Computed values

When tetragonal TmFe2Si2 (100) (#139) (thickness t = 3.9 Å) is calculated with LDA+U, the net magnetization is 0.8 μB/atom.
When a H_i^{×} center in orthorhombic dihafnium nitride (#58) (24-atom simulation cell) is calculated with BEEF-vdW, the DOS within ~0.4 eV of EF is 0.423 states/eV per atom.
We ran HSEsol on tetragonal Y4InSe2S (#139) and found that its DOS within ~0.4 eV of EF is 0.234 states/eV per atom, its VRH shear modulus G is 47.52 GPa, its VRH Young's modulus is 118.8 GPa, its elastic stiffness c11 is 193.0 GPa, its elastic stiffness c12 is 22.09 GPa and its elastic stiffness c13 is 20.38 GPa.
When the (10-10) surface of Sc3Pd2Zn3 (P-62m) (17.9 Å film) is calculated with HISS+SOC (remark: doubtful: it includes the strain energy of another functional's geometry), the surface energy is 1.7 J/m^2.
We ran HSE06 on Sc2NiGa (P4/mmm) and found that its DOS within ~0.2 eV of EF is 0.472 states/eV per atom and its ⟨vF⟩ is 5.028 10⁵ m/s.
When a neutral Ta-on-Ti antisite in Ti2TaB6 (P-31m) (54-atom cell) is calculated with r2SCAN, the mean outward NN displacement Δr around the defect is 0.019 Å and the maximum host-atom displacement is 0.020 Å.
We ran r2SCAN on the (10-10) surface of Y3PtGa3Sn2 (P-62m) (18.8 Å film) and found that its theoretical Eg is 0.0 eV.
When rhombohedral SnHgS2 (11-20) (#166) (thickness t = 3.6 Å) is calculated with HSE06, the E_vac − E_CBM is 3.2 eV.
When monoclinic Al2Se5 (#9) is calculated with rev-vdW-DF2, the formation enthalpy is -0.6 eV per atom.
We ran PBEsol on a Ta_Ti^{×} center in triclinic Ta3WTi2C6 (#2) (24-atom simulation cell) and found that its DOS within ~0.4 eV of EF is 0.305 states/eV per atom.
We ran PET-OMat-S (machine-learned potential) on orthorhombic MnNiZnCd5 (#38) and found that its bulk modulus is 81 GPa.
When a V_Bi^{×} center (site 1 of 4) in tetragonal Ca4Ni3Bi8 (#115) (30-atom simulation cell) is calculated with LDA (remark: doubtful: the cells may differ in a second way, such as a distortion that only some of them made, so their differences needn't come from the stated change), the DOS within ~0.4 eV of EF is 0.605 states/eV per atom.